Computed values

[HSE06] tantalum cobalt boride (TaCo2B4) in Immm, No. 71, (001)-oriented surface, d_slab = 12.4 Å: electron work function = 5.28 eV
[r2SCAN-L] indium selenide (In3Se4) in C2/m, No. 12, (110)-oriented surface, d_slab = 11.4 Å: electron work function = 4.48 eV
[PBEsol] intermetallic LaPdSn2 in Cmcm, No. 63, (100)-oriented surface, d_slab = 4.5 Å: electron work function = 3.87 eV
[HISS] intermetallic Hf3ZrCo2 in Pmc21, No. 26, (110)-oriented surface, d_slab = 7.6 Å: electron work function = 3.44 eV
[r2SCAN] intermetallic La2Cu2Ga in Immm, No. 71, (100)-oriented surface, d_slab = 8.6 Å: electron work function = 3.08 eV
[N12] intermetallic Ca2Pt2Sn in Immm, No. 71, (100)-oriented surface, d_slab = 8.9 Å: electron work function = 3.36 eV
[r2SCAN] intermetallic SrPdZnSn2 in P4/nmm, No. 129, (100)-oriented surface, d_slab = 9.1 Å: electron work function = 3.94 eV
[LDA] intermetallic Ba5AgZn4 in P4/mmm, No. 123, (110)-oriented surface, d_slab = 11.3 Å: electron work function = 1.20 eV
[LDA] intermetallic PdCu3, (100) surface slab, ≈7 Å thick, Cu → Zn substitution at the outermost Cu sites: electron work function = 4.75 eV
[HSEsol] ScAuSn in P63mc, (10-10) surface, 7.8 Å film: electron work function = 4.44 eV
[rMS-RPBEl] intermetallic La8PdSn2, (001) surface slab, roughly 13 angstroms thick, using the ordered phase's crystallographic axes: electron work function = 2.80 eV
[optB88-vdW] Ta2W3 in P4/mmm, (110) surface, 9.0 Å film: electron work function = 4.98 eV